Computed values

Compound & Space group & System & Theory & Remark & Result \\
\hline
B$_4$C & Cm & arsenic on the carbon site ($\mathrm{As_{C}}$), Wyckoff site 2a, coordination number 6 with B ligands, mean distance 1.74 Å, optimal growth conditions for this dopant, elemental-referenced chemical potentials -0.51 eV (As) and 0 eV (C) & r²SCAN with HSE06 band edges & not converged with the cell's size; an unsure finite-size correction; not checked against measurements & formation energy at the VBM for charge state -3 15.96 eV \\
wurtzite GaN & P63mc & Si on Ga's site next to Zn on Ga's site, charge 0, C1 symmetry, local vibrational mode: the 3rd highest of 8, mainly a stretch of N-Si & HSE06 at r²SCAN's lattice & may lie within the host's longitudinal optical band & harmonic vibrational wavenumber 775 cm⁻¹ \\
SnO$_2$ & P4$_2$/mnm & rutile-type lattice, shear plane (110), shear direction [001], with relaxation of all other stresses & r2SCAN & - & minimum phonon frequency over q-points commensurate with a small supercell at a shear strain of 24.5% (excluding acoustic modes at Γ, imaginary given as negative) 1.56 THz \\
Mo & Im$\bar{3}$m & Ga replacing Mo at a ⟨100⟩ dislocation of edge character, ⟨100⟩(011) slip system, dislocation line along ⟨011⟩, one defect every 8.9 Å along the dislocation & RPBE on PBEsol geometries & the same calculation in r2SCAN missed its lab check in other metals & binding energy to the dislocation (positive = attractive) 1.11 eV \\
the aqueous cleavage of the Si-N bond of SiF2-NH in the ring SiF2NH(SiH2NH) (a cluster model of silicon nitride) by acid hydrolysis with H3O⁺ & - & 3 further explicit waters, etchant at 1 mol/L, direct path with no adduct & ωB97M-V/SMD//B3LYP-D4 & this method missed its lab check; no saddle was found, so a constrained structure stands in for it & transition-state free energy relative to infinitely separated reactants at 25 °C (Si–O bond forms as Si–N bond breaks, with H transfer) 40.3 kJ mol⁻¹ \\
a-InGaO (In:Ga = 3:1) & - & O atom (bonded to 4 In at 2.08 to 2.23 Å), quenched structure 5, no defects & LAK on r²SCAN geometries & such values missed their lab check; a learned potential made the glass; the sign means little, as η is near 1 & C_Q(¹⁷O) 0.66 MHz \\
reaction Ru(cyclo[CCHCHCHCH])(Cp)* → Ru(Cp)* + cyclo[CCHCHCHCH]* on Al/Ru-terminated RuAl(110) & - & - & rev-vdW-DF2 & this method puts whole depositions too far uphill; an adsorbate's ring lies on the surface, and has nearly left its metal & Δ$_r$E for separately adsorbed species 0.06 eV \\
β-Si3N4(0001) with 6.0 NH2 and 6.0 NH per nm² & - & band of the symmetric Ru-C stretch of CH bonded to two C and Ru (mixed with the skeletal bend at Ru bonded to five C and N; one mode per cell) at the reacting site after the step N-H* + Ru(EtCp)(dmpd) → N-Ru(EtCp)* + Hdmpd (dmpd = 2,4-dimethylpentadienyl), 1.5 nm² cell & PBEsol & the product may have lower forms & d$_{avg}$ of the bonds involved in the stretching mode 2.141 Å \\
GaAs & F$\bar{4}$3m & As-site Ge at the As core of the 90° Lomer dislocation, Burgers vector 1/2⟨110⟩, line along ⟨110⟩, glide plane (001), core structure: 5/7 ring, one defect per 16.0 Å of line & r2SCAN & the crystal between the cell's cores is strongly sheared & nearest-neighbour distance of Ge in the bulk, charge state -1 2.40 Å; Löwdin atomic charge on Ge in the bulk (q = -1) -0.16 e \\
HfSiO$_4$ glass & - & reaction Si-O + HCl → Si-Cl + H-O of one molecule with one Si-O bond, attack on Si bonded to 4 O, cleaving one typical 1.62 Å bond to O that bridges 2 Si at 138° & r²SCAN+rVV10 & a learned potential made the glass; other bonds change too; the attacked bond doesn't fully break & ZPE(products) − ZPE(free reactant molecule) − ZPE(empty glass) 0.14 eV \\
F-substituted α-Al$_2$O$_3$(1$\bar{1}$02) (initially bare, 8.2 O replaced per nm², 2 F per replaced O) & - & reaction O(surface) + F2(g) → 2 F(surface) + 1/2 O2(g), periodic surface cell, 1.22 nm² in area & r²SCAN+rVV10 & not checked against measurements; a rebuilt layer, which a real surface needn't reach & average reaction energy from zero to this coverage -5.37 eV \\
monoclinic Hf$_{0.5}$Zr$_{0.5}$O$_2$, space group P21/c, anion-doped with carbon (1.56% of anion sites) and containing 1.56% compensating oxygen vacancies & - & 0 GPa, Hf$_{16}$Zr$_{16}$CO$_{62}$ quasirandom supercell, single configuration & r²SCAN+rVV10 & - & mean Born effective charge on Hf atoms 5.14 e; mean Born effective charge on Zr atoms 5.21 e; mean Born effective charge on O atoms -2.62 e; mean Born effective charge on C atoms -3.42 e \\